When Pd on Al's site in amorphous Al2O3 is calculated with HSE06 (remark: this method missed its lab check; a learned potential made the glass), the standard deviation over sites of the vertical charge transition level above the VBM, charge +1 to 0 is 0.46 eV, the standard deviation over sites of the vertical charge transition level above the VBM, charge 0 to +1 is 0.25 eV, the standard deviation over sites of the vertical charge transition level above the VBM, charge 0 to -1 is 0.48 eV, the standard deviation over sites of the vertical charge transition level above the VBM, charge -1 to 0 is 0.54 eV, the standard deviation over sites of the vertical charge transition level above the VBM, charge -2 to -1 is 0.69 eV and the standard deviation over sites of the vertical charge transition level above the VBM, charge -3 to -2 is 0.43 eV. We ran HSE06 on As_{Si} in amorphous O66.67Zr16.67Si16.67 (remark: this method missed its lab check; a learned potential made the glass) and found that its standard deviation over sites of the vertical charge transition level above the VBM, charge 0 to +1 is 0.34 eV, its standard deviation over sites of the vertical charge transition level above the VBM, charge 0 to -1 is 0.36 eV and its standard deviation over sites of the vertical charge transition level above the VBM, charge -1 to 0 is 0.31 eV. When electrons trapped by the film itself in amorphous O62.5Al25Si12.5 is calculated with HSE06 (remark: this method missed its lab check; a learned potential made the glass; HSE06 spreads holes too much in silica; only 2 of 6 sites gave a value), the standard deviation over sites of the vertical charge transition level above the VBM, charge -1 to -2 is 0.04 eV. We ran HSE06 on P_{Ga} in amorphous O60Ga40 (remark: this method missed its lab check; a learned potential made the glass) and found that its standard deviation over sites of the vertical charge transition level above the VBM, charge 0 to +1 is 0.15 eV and its standard deviation over sites of the vertical charge transition level above the VBM, charge -1 to 0 is 0.35 eV. We ran HSE06 on interstitial F in amorphous SiO2 (remark: this method missed its lab check; a learned potential made the glass; HSE06 spreads holes too much in silica) and found that its standard deviation over sites of the vertical charge transition level above the VBM, charge -1 to 0 is 0.05 eV. We ran HSE06 on interstitial Cl in amorphous Si2N2O (remark: this method missed its lab check in oxides; a learned potential made the glass) and found that its standard deviation over sites of the vertical charge transition level above the VBM, charge +1 to 0 is 0.61 eV and its standard deviation over sites of the vertical charge transition level above the VBM, charge 0 to -1 is 0.64 eV. We ran HSE06 on interstitial carbon in non-crystalline In–Ga–Zn–O (14.3 at.% In, 14.3 at.% Ga, 14.3 at.% Zn and 57.1 at.% O) (remark: this method missed its lab check; a learned potential made the glass; only 3 of 6 sites gave a value) and found that its standard deviation over sites of the vertical charge transition level above the VBM, charge -2 to -1 is 0.28 eV. We ran HSE06 on Lu_{Ta} in amorphous O71.43Ta28.57 (remark: this method missed its lab check; a learned potential made the glass) and found that its standard deviation over sites of the vertical charge transition level above the VBM, charge -1 to -2 is 0.47 eV. We ran HSE06 on holes trapped by the film itself in amorphous Se50As30Ge20 (remark: this method missed its lab check; a learned potential made the glass; often inside a band) and found that its standard deviation over sites of the vertical charge transition level above the VBM, charge +1 to +2 is 0.16 eV. We ran HSE06 on Hf on Sn's site in amorphous ZnSnO3 (remark: this method missed its lab check; a learned potential made the glass; only 2 of 6 sites gave a value) and found that its standard deviation over sites of the vertical charge transition level above the VBM, charge 0 to +1 is 0.07 eV. We ran HSE06 on H_{i} in amorphous O66.67Hf16.67Si16.67 (remark: this method missed its lab check; a learned potential made the glass) and found that its standard deviation over sites of the vertical charge transition level above the VBM, charge -1 to 0 is 0.17 eV. When In on Al's site in amorphous Zr2Al2O7 is calculated with HSE06 (remark: this method missed its lab check; a learned potential made the glass), the standard deviation over sites of the vertical charge transition level above the VBM, charge -1 to 0 is 0.35 eV and the standard deviation over sites of the vertical charge transition level above the VBM, charge -2 to -1 is 0.61 eV.